Calculated properties

LaTe2S [Cmcm]; r2SCAN+rVV10; reflectance at 450 nm: 47 %; reflectance at 550 nm: 58 %; reflectance at 633 nm: 59 %; reflectance at 650 nm: 61 %